DFT results

| compound | system | functional | a-axis lattice constant [Å] | c lattice constant [Å] | ρ [g cm⁻³] | average nearest-neighbor distance [Å] | shortest center-to-vertex distance in the Ga coordination polyhedron [Å] | largest Ga–ligand distance in the first coordination shell [Å] | observed |
|---|---|---|---|---|---|---|---|---|---|
| chalcopyrite CuGaSe2 | under 1 GPa | PBE | 5.641 | 11.20 | 5.427 | 2.427 | 2.458 | 2.458 | CuGaSe2 (chalcopyrite, I-42d) at ambient pressure: a = 5.618, c = 11.01 Å (298 K), density 5.56 g/cm³ |